When a B atom (bonded to 3 C, and to O of the surface) of intact adsorbed BMe3 on amorphous Al2O3 with 7.2 OH per nm² (coverage 0.90 per nm²) is calculated with r²SCAN ΔSCF on r²SCAN+rVV10 geometries (remark: not checked against measurements; one small patch, and a learned potential made the glass; the surface is metastable, as it has a lower form), the core-level B 1s binding-energy shift (relative to B bonded to 3 C in gaseous BMe3) is -2.09 eV, the initial-state part of the B 1s shift (relative to B bonded to 3 C in gaseous BMe3) is -0.71 eV and the final-state (screening) part of the B 1s shift (relative to B bonded to 3 C in gaseous BMe3) is -1.38 eV.

When the B_Si-Sn_Si complex in alpha-quartz SiO₂ in P3₂21, No. 154 (charge -1, atom: B with 4 O at 1.46 to 1.48 Å, part of the defect) is calculated with HSE06 ΔSCF on r²SCAN geometries (remark: such values missed their lab check, which had only other elements), the B 1s core-level binding energy shift relative to substitutional B on the Si site in charge state -1 is -0.21 eV.

When a Mg_B center in cubic BN (charge -1, atom: B with 4 N at 1.50 to 1.59 Å, 2.6 Å from the defect) is calculated with PBEsol ΔSCF on r²SCAN geometries (remark: such values missed their lab check, which had only other elements), the B 1s XPS chemical shift relative to the defect-free host is -0.73 eV.

We ran HSE06 ΔSCF on r²SCAN geometries on a Sn_B center in cubic BAs in F4̄3m, No. 216 (charge +1, atom: B with 4 As at 2.05 to 2.08 Å, 3.5 Å from the defect) (remark: such values missed their lab check, which had only other elements) and found that its B 1s XPS chemical shift relative to the defect-free host is 0.47 eV.

We ran r²SCAN ΔSCF on B on Si's site next to interstitial Na in diamond cubic Si in Fd-3m (charge 0, atom: B with 4 Si at 2.07 to 2.18 Å and 1 Na at 2.36 Å, part of the defect) (remark: such values missed their lab check, which had only other elements; one k-point can split like atoms by about 0.3 eV) and found that its B 1s core-level binding energy shift relative to substitutional B on the Si site in charge state -1 is 0.68 eV, its initial-state contribution to the B 1s core-level shift relative to substitutional B on the Si site in charge state -1 is 0.74 eV and its final-state component of the B 1s CLS (vs. B_Si with q = -1) is -0.06 eV.

We ran PBEsol ΔSCF on r²SCAN geometries on the B_Si-Cᵢ complex in 4H-SiC (4H polytype, charge +1, on the Si site with 4 C at 1.88 to 1.89 Å, atom: B with 3 C at 1.46 to 1.57 Å, part of the defect) (remark: such values missed their lab check, which had only other elements) and found that its B 1s core-level binding energy shift relative to substitutional B on the Si site in charge state -1 is 0.57 eV.

When B on Si's site next to interstitial O in β-Si3N4 in P63/m (charge -1, atom: B with 4 N at 1.57 to 1.65 Å, part of the defect) is calculated with r²SCAN ΔSCF (remark: such values missed their lab check, which had only other elements), the B 1s core-level binding energy shift relative to substitutional B on the Si site in charge state -1 is 0.04 eV, the initial-state contribution to the B 1s core-level shift relative to substitutional B on the Si site in charge state -1 is 0.05 eV and the final-state component of the B 1s CLS (vs. B_Si with q = -1) is -0.01 eV.

We ran r²SCAN ΔSCF on r²SCAN+rVV10 geometries on a B atom (in B2H5; bonded to 3 H and B, and to 2 Ru of the surface) of reacted B2H6 (split into B2H5 (on Ru) and H (on Ru)) on bare (0001)-oriented ruthenium surface (surface coverage 0.99 nm⁻²) (remark: not checked against measurements; other products may be lower) and found that its EB(B 1s) + Φ(adsorbate-free surface) − EB(B 1s, B bonded to 4 H and B in B₂H₆ gas) is -2.81 eV, its B 1s XPS shift, initial-state part (ref. B bonded to 4 H and 1 B in B₂H₆ gas, Φ of adsorbate-free surface added) is 0.90 eV and its B 1s binding-energy shift due to final-state screening (relative to B with bonds to 4 H and B in B₂H₆ vapour, after adding the adsorbate-free surface's work function) is -3.71 eV.